Calculated properties

formula & space group & system & theory & magnetization M [μ_B/atom] \\
\hline
tetragonal BiCo2NaO4 & P4/nmm & - & PBE+U & 0.00 \\
VSnS$_4$ & #10 & +0.8% strain applied along the [001] axis & PBE+D3(BJ) & 0.12 \\